compound & symmetry & system & theory & result \\
\hline
triclinic Ag4Mo5O17 & P-1 & - & Boltzmann equation in r²SCAN & share of the lattice thermal conductivity that is tunnelling between modes at 300 K by the Boltzmann equation in r2SCAN 72.72 %; mean width of the phonons, as a share of their frequency, in r2SCAN at 300 K 7.9 % \\
tetragonal FeCuAl & P4/nmm & - & r2SCAN & formation energy -0.20 eV/atom \\
double perovskite La2CoIrO6 & - & (010) slab & r2SCAN & surface energy 1.42 J/m2 \\
tetragonal Rb2HgSnTe4 & I-42m & - & AMSET without the carriers' screening of phonons (r²SCAN's bands fitted to HSE06's, with spin-orbit coupling) & share of polar phonons in the pure crystal's scattering of electrons at 900 K 98 %; ratio of the best axis's peak power factor with electrons at 900 K by AMSET to the worst axis's at that doping 1.2; peak power factor with electrons at 900 K by AMSET along the best axis 4.7 μW/(cm K²); conductivity with 10¹⁹ electrons per cm³ at 900 K by AMSET 34 S/cm; mobility with 10¹⁹ electrons per cm³ at 900 K by AMSET 22 cm²/(V s) \\